| crystal | symmetry | functional | incompressibility [GPa] |
|---|---|---|---|
| Sn₂NbTe₂ | I4/mmm | r2SCAN+D3(BJ) | 47 |
| In4P2NSb | Pmm2 | PET-OMAD-S (machine-learned potential) | 65 |
| Ca₂PtRh₃ | R3̄m | DFT (PBEsol) | 146 |
| ZrTiV₄Mo₆ | C2/m | DFT (PBEsol) | 212 |
| Sr₂PdTeO₆ | C2/m | DFT (PBEsol) | 118 |
| AgAl | Pmmn | PET-OMAD-S (machine-learned potential) | 99 |
| MgBe₄S₂Se₃ | R3m | DFT (PBEsol) | 76 |
| HgZn₂SSe₂ | P3m1 | PET-MAD-S 1.6 (machine-learned potential) | 58 |
| MgPt2Ni | Cmmm | HSE06 hybrid DFT | 161 |
| Ni2Si3 | P63/mmc | PET-OMat-S (machine-learned potential) | 152 |
| La₄NiIr₃ | Pm | PET-OMat-S (machine-learned potential) | 44 |
| Mn₃Fe | Pm3̄m | DFT (PBEsol) | 314 |
| TiTaWAg | P4mm | DFT (PBEsol) | 178 |
| YTlSnI6 | P312 | BLYP | 10 |
| Y₂ScAl₆ | P6/mmm | DFT (PBEsol) | 82 |
| KCaBiI₆ | P312 | MACE-MPA-0 (machine-learned potential) | 8 |
| Hg₆BeS₂Se₅ | R3m | DFT (PBEsol) | 55 |
| Sr₂CoIrIn₄ | Amm2 | DFT (PBEsol) | 58 |
| TaBSe | R3̄m | rVV10 | 77 |
| LiCuSc2S4 | I-42m | optB88-vdW | 54 |
| Rb₂CsTcO₄ | I4̄ | MACE-MPA-0 (machine-learned potential) | 22 |
| NbMoAg₂Al₄ | P4̄m2 | DFT (PBEsol) | 140 |
| Ti₃TaN | Pm3̄m | HSE06 hybrid DFT | 195 |
| Y₂HfIn₂ | Immm | DFT (PBEsol) | 71 |
| MoRu₂Ag | P4/mmm | DFT (PBEsol) | 224 |
| LaNbSe₄ | P2/c | DFT (PBEsol) | 60 |
| TaRhPtPd | I4̄m2 | SevenNet-0 (machine-learned potential) | 234 |
| FeCoAl₂ | Fm3̄m | PET-OMAD-S (machine-learned potential) | 184 |
| K₂Na₂Cu₄Te₃Se | Cm | DFT (PBEsol) | 36 |
| CaNiZnSi2 | I-4m2 | PET-OMat-S (machine-learned potential) | 91 |
| RbTe | Pbam | DFT (PBEsol) | 15 |
| KAuF₆ | R3̄ | DFT (PBEsol) | 14 |